DFT results

* ZrThO4 in C2/c: DFT-HSE06 ΔEf -3.77 eV per atom